DFT results

Task: estimate the r²SCAN+rVV10 result for amorphous Zr0.61Ti0.23La0.16O1.92 (remark: a learned potential made the glass).
Answer: density (d) 5.307 g cm⁻³, Young modulus 123 GPa, average cation CN 6.42, average bond distance 2.172 Å and energy of formation -3.62 eV/atom

Q: What does DFT (r2SCAN) give for amorphous Al0.69Ti0.16Hf0.15O1.655 (remark: a learned potential made the glass)?
A: The static relative permittivity εr is 12.6.

Q: What does r²SCAN+rVV10 give for amorphous Hf0.42Ba0.3Ti0.2Al0.08O1.66 (remark: a learned potential made the glass)?
A: The density (d) is 6.456 g cm⁻³, the Young modulus is 85.2 GPa, the average cation CN is 6.19, the average bond distance is 2.310 Å and the energy of formation is -3.51 eV/atom.

Q: What does r²SCAN with HSE06's shift give for amorphous Si-C-H (36 at.% C and 24 at.% H, balance Si, 2.502 g/cc) (remark: a learned potential made the glass; this method failed a lab check: refractive index)?
A: The n (λ = 633 nm) is 2.536.